At the r²SCAN+rVV10 with HSE06 band edges level, a hexagonal Na3P(10-10)/cubic BP(110) heterostructure shows a valence band offset ΔEv (positive if lower in BP) of 0.38 eV and a conduction band offset ΔEc (positive if lower in BP) of -0.41 eV.

According to r²SCAN+rVV10 with HSE06 band edges, an orthorhombic Hf3AlN(001)/matlockite-type NdOCl(001) stack (remark: this method failed a lab check: a barrier's change between two metals on one substrate; 4f levels left out) has an Ec − EF at the interface of 1.36 eV and an EF − Ev at the interface of 4.58 eV.